Computed values

Compound; Space group; System; Theory; Remark; Isotropic part of the ¹¹⁵In hyperfine interaction [MHz]; Anisotropic ¹¹⁵In hyperfine interaction constant b (A∥ = a + 2b) [MHz]
bixbyite diindium trioxide; Ia-3; N interstitial, charge +2, spin 1/2, about C1 symmetry, nucleus: In with 5 O at 2.09 to 2.23 Å and 1 N at 2.29 Å, 2.29 Å from the atom with the most spin; r2SCAN on HSE06 geometries; the isotropic part lacks core polarization; 33.3; 2.31